Computed values

formula; system; method; remark; initial-state Zn 1s core-level binding energy shift relative to the Zn average in the defect-free film [eV]; initial-state zinc 1s core-electron binding energy minus that of the same atom without the defect [eV]
amorphous phase of In-Ga-Zn-O with 10:1:1 cation stoichiometry; "Zn atom (bonded to 4 O; 2.52 Å from the defect) at interstitial H (charge -1; as a hydroxyl; nearest metals Zn at 2.5 Å, In at 2.6 Å, In at 2.6 Å, In at 3.0 Å and In at 3.3 Å)"; DFT (r2SCAN); "not checked against measurements; a learned potential made the glass; it may ionize in a larger cell; metals trap two of the electrons, and in HSE06 such forms are almost never as stable as charge +1; without the cell's charged background, about 0.2 eV higher per unit of positive charge; with the core hole its sign may differ"; -0.01; 0.27